First-principles data

| formula | symmetry | case | method | remark | result |
|---|---|---|---|---|---|
| luzonite-type Ga₀.₇₅Al₀.₂₅As | - | substitutional titanium on the gallium site (Ti(Ga)), ordered alloy, under the most favorable growth conditions for the defect, Δμ_Ti = -2.13 eV and Δμ_Ga = -0.9 eV relative to the elemental phases | r2SCAN with HSE06 band edges | not checked against measurements | formation energy with Fermi level at valence band top (charge +1) 1.02 eV; formation energy with Fermi level at valence band top (charge 0) 1.66 eV; formation energy with Fermi level at valence band top (charge -1) 3.02 eV; formation energy with Fermi level in mid gap 1.66 eV |
| ordered Ga₀.₂₅Al₀.₇₅P | P4̄3m | substitutional palladium on the aluminum site (Pd(Al)), ordered alloy, under the most favorable growth conditions for the defect, Δμ_Pd = -0.74 eV and Δμ_Al = -1.12 eV relative to the elemental phases | r2SCAN with HSE06 band edges | an unsure finite-size correction; not checked against measurements | formation energy with Fermi level at valence band top (charge -3) 8.06 eV |
| tetragonal barium metatitanate | - | substitutional germanium on the titanium site (Ge(Ti)), chemical potentials referenced to the elemental phases | HSE06 hybrid DFT | the perfect host is probably unstable at 0 K; a hybrid suits this metal reservoir poorly; not checked against measurements | formation energy with Fermi level at valence band top (charge +1) 4.81 eV |
| zircon (ZrSiO₄) | - | substitutional molybdenum on the zirconium site (Mo(Zr)), chemical potentials referenced to the elemental phases | HSE06 hybrid DFT | a hybrid suits this metal reservoir poorly; not checked against measurements | formation energy with Fermi level at valence band top (charge -2) 17.08 eV |
| BiSbTe₃ | P2/m | substitutional carbon on the bismuth site (C(Bi)), ordered alloy, under the most favorable growth conditions for the defect, Δμ_C = 0 eV and Δμ_Bi = -0.67 eV relative to the elemental phases | r2SCAN+rVV10 with HSE06 band edges | an unsure finite-size correction; not checked against measurements | formation energy with Fermi level at valence band top (charge +1) 3.72 eV; formation energy with Fermi level at valence band top (charge 0) 3.98 eV; formation energy with Fermi level at valence band top (charge -1) 4.41 eV; formation energy with Fermi level in mid gap 3.98 eV |
| ordered In₀.₂₅Al₀.₇₅P | P4̄3m | substitutional silver on the indium site (Ag(In)), ordered alloy, under the most favorable growth conditions for the defect, Δμ_Ag = 0 eV and Δμ_In = -0.68 eV relative to the elemental phases | r2SCAN with HSE06 band edges | not checked against measurements | formation energy with Fermi level at valence band top (charge +1) 1.83 eV; formation energy with Fermi level at valence band top (charge 0) 2.13 eV; formation energy with Fermi level at valence band top (charge -2) 4.35 eV |
| stibnite diantimony trisulfide | - | interstitial cobalt (Coᵢ), chemical potentials referenced to the elemental phases | HSE06 hybrid DFT | a lower state may be missing; an unsure finite-size correction; a hybrid suits this metal reservoir poorly; not checked against measurements | formation energy with Fermi level at valence band top (charge -5) 7.98 eV |
| normal spinel magnesium aluminium oxide | - | substitutional vanadium on the magnesium site, under the most favourable growth conditions for the dopant, Δμ_V = -0.04 eV and Δμ_Mg = -1.62 eV relative to the elemental phases | r2SCAN with HSE06 band edges | not checked against measurements | formation energy with Fermi level at valence band top (charge +2) -6.10 eV; formation energy with Fermi level at valence band top (charge +1) -3.68 eV; formation energy with Fermi level at valence band top (charge 0) 1.55 eV; formation energy with Fermi level at valence band top (charge -1) 8.72 eV; formation energy with Fermi level in mid gap -0.08 eV |
| ordered Mg₀.₇₅Cd₀.₂₅Te | P4̄3m | interstitial potassium (Kᵢ), ordered phase of the alloy, optimal growth conditions for incorporation, K chemical potential -1.57 eV relative to its elemental reference | r2SCAN+rVV10 with HSE06 band edges | a lower state may be missing; not checked against measurements | formation energy with Fermi level at valence band top (charge +1) -0.04 eV; formation energy with Fermi level in mid gap 1.33 eV |
| Zn4SeS3 | P-43m | interstitial Al, an ordered alloy, in the growth that favours it most, with chemical potentials relative to the elements of -0.28 eV for Al | r2SCAN with HSE06 band edges | a lower state may be missing; not checked against measurements | formation energy with Fermi level at valence band top (charge +2) -0.14 eV; formation energy with Fermi level at valence band top (charge -1) 7.21 eV; formation energy with Fermi level at valence band top (charge -2) 10.75 eV |
| hafnium(IV) silicate | I4₁/amd | substitutional niobium on the silicon site (Nb(Si)), under the most favourable growth conditions for the dopant, Δμ_Nb = -1.35 eV and Δμ_Si = -2.27 eV relative to the elemental phases | r2SCAN with HSE06 band edges | not converged with the cell's size; an unsure finite-size correction; not checked against measurements | formation energy with Fermi level at valence band top (charge -4) 27.89 eV |
| MgZn3Se4 | P-43m | interstitial Ag, an ordered alloy, in the growth that favours it most, with chemical potentials relative to the elements of 0 eV for Ag | r2SCAN with HSE06 band edges | a lower state may be missing; not checked against measurements | formation energy with Fermi level at valence band top (charge +1) 0.13 eV; formation energy with Fermi level at valence band top (charge -1) 5.58 eV; formation energy with Fermi level in mid gap 1.45 eV |
| ordered GeSe₀.₇₅S₀.₂₅ | P1̄ | substitutional sodium on the germanium site (Na(Ge)), ordered alloy, 2i, first shell of 1 S plus 2 Se averaging 2.53 Å, optimal growth conditions for this defect, elemental-referenced chemical potentials -2.17 eV for Na and 0 eV for Ge | r2SCAN+rVV10 with HSE06 band edges + a hydrogenic model with r2SCAN's band mass | not checked against measurements | formation energy with Fermi level at valence band top (charge 0) 1.02 eV |
| 1T-hafnium(IV) sulfide | P3̄m1 | substitutional iridium on the hafnium site (Ir(Hf)), under the most favourable growth conditions for the dopant, Δμ_Ir = -0.39 eV and Δμ_Hf = -4.21 eV relative to the elemental phases | r2SCAN+rVV10 with HSE06 band edges | not checked against measurements | formation energy with Fermi level at valence band top (charge -1) 1.96 eV; formation energy with Fermi level in mid gap 1.04 eV |
| cristobalite-like GeSe2 | I-42d | Nb on Ge's site, in the growth that favours it most, with chemical potentials relative to the elements of -2.18 eV for Nb and -0.06 eV for Ge | r2SCAN+rVV10 with HSE06 band edges | not checked against measurements | formation energy with Fermi level at valence band top (charge +1) 0.64 eV; formation energy with Fermi level at valence band top (charge 0) 1.52 eV; formation energy with Fermi level at valence band top (charge -1) 3.31 eV; formation energy with Fermi level at valence band top (charge -2) 4.96 eV; formation energy with Fermi level at valence band top (charge -3) 7.47 eV; formation energy with Fermi level in mid gap 1.52 eV |
| hexagonal lanthanum sesquioxide | - | substitutional barium on the lanthanum site (Ba(La)), under the most favourable growth conditions for the dopant, Δμ_Ba = -4.49 eV and Δμ_La = -7.53 eV relative to the elemental phases | r2SCAN with HSE06 band edges | not checked against measurements | formation energy with Fermi level at valence band top (charge +1) 0.30 eV; formation energy with Fermi level at valence band top (charge -1) 2.21 eV; formation energy with Fermi level in mid gap -0.43 eV |